Calculated properties

According to r²SCAN, HfCoGe (Pnma, No. 62) (ε_biax = +4.5% in the (010) plane) has a longest Co–neighbour distance in the first coordination sphere of 2.548 Å and a (010) out-of-plane strain of -4.137 %.
According to r²SCAN, CaLaAuZn (F-43m, No. 216) has a heat of formation of -0.60 eV atom⁻¹.
At the r²SCAN level, NbP6O12 (R-3, No. 148) shows a heat of formation of -1.88 eV atom⁻¹.
According to r²SCAN, TiV3Si2C6 (P3m1) has a heat of formation of -0.11 eV atom⁻¹.
According to HSE, NiAs-type zirconium monotelluride has a calculated band gap of 0.00 eV.
According to optB86b-vdW, Sr3Nb2TiO9 (P-3m1, No. 164) has a DOS within ~0.4 eV of E_F of 0.225 states/eV per atom.
At the HSE level, Fe3Si (Fm-3m) shows a calculated band gap of 0.00 eV. As measured, it has a band gap of 0 eV (metallic, no gap).
At the HSE level, NbVN (P4/nmm, No. 129) shows a bulk modulus B_0 of 296 GPa.
According to rSCAN, Ag3Au3O4 (R-3m, No. 166) (+3.6% [0001] uniaxial strain) has a DOS within ~0.2 eV of E_F of 0.717 states/eV per atom.
At the GGA-PBEsol level, 2H-LiTaSe2 shows a volume of 17.6 A^3/atom.
According to HSE, Mo2RhNi (P4/mmm, No. 123) has a volume of 13.5 A^3/atom.
At the LDA level, Rb2ZnCl2Br2 (I4/mmm, No. 139) shows a conduction-band effective mass of 0.44 m_e.
According to BEEF-vdW, Zn8SeTe7 (Pmm2, No. 25) has an onset energy of strong light absorption (abs. coeff. 10/μm) of 2.416 eV, a reflectivity R(λ = 589 nm) of 30.52 %, a refractive index n (λ = 589 nm) of 3.449 and a refractive index n (λ = 193 nm) of 1.457.
According to PET-MAD-S 1.6 (machine-learned potential), CsPbI3 (cesium lead iodide) (Cmcm, No. 63) has a G_Hill of 7.04 GPa, a polycrystalline Young's modulus (Hill) of 18.27 GPa, an energy per atom referenced to the Pnma structure of 9.13 meV per atom, a Poisson's ratio (Hill) of 0.298, a longitudinal wave speed c_L in a polycrystal of 2.181 km/s and a polycrystalline transverse sound velocity of 1.170 km/s.
At the BEEF-vdW level, Fe4CoGe2 (R-3m, No. 166) (remark: doubtful: it includes the strain energy of another functional's geometry) shows a heat of formation of -0.06 eV atom⁻¹.
According to SevenNet-l3i5 (machine-learned potential), PbFe2F6 (P-31m, No. 162) (remark: doubtful: it relaxed to a cell whose proportions differ from the given one's by over 8%; without LO-TO splitting) has a maximum zone-center phonon frequency (no LO-TO splitting) of 375 1/cm.